r2SCAN predicts that ThBeSiC2 (P3m1) (wavelength: 633, thickness: 10) has a C* value in CIELAB colour space of 8, a solar absorptance α_s (flat surface) of 48 %, a luminous transmittance in daylight (10 nm film) of 33 %, a hyperbolic bandwidth of 0.53 eV and a reflectance contrast between polarisations at 633 nm of 12 points.
PBEsol predicts that LiSrBi2Br (P4/nmm) (wavelength: 633, thickness: 10) has a C* value in CIELAB colour space of 16, a solar absorptance α_s (flat surface) of 35 %, a luminous transmittance in daylight (10 nm film) of 73 %, a hyperbolic bandwidth of 1.32 eV and a reflectance contrast between polarisations at 633 nm of 56 points.
PBEsol gives Mg3In (I4/mmm) (wavelength: 300, thickness: 10) a C* value in CIELAB colour space of 0.00, a solar absorptance α_s (flat surface) of 12 %, a luminous transmittance in daylight (10 nm film) of 20 %, a hyperbolic bandwidth of 0.00 eV and a reflectance contrast between polarisations at 300 nm of 3 points.
r2SCAN predicts that ZrNiAl (P-62m) (wavelength: 633, thickness: 10) has a C* value in CIELAB colour space of 2, a solar absorptance α_s (flat surface) of 43 %, a luminous transmittance in daylight (10 nm film) of 17 %, a hyperbolic bandwidth of 0.29 eV, a reflectance contrast between polarisations at 633 nm of 2 points and a mean absorption cross section per unit volume of a small sphere in water at wavelengths from 400 to 700 nm of 11.6 μm² per μm³.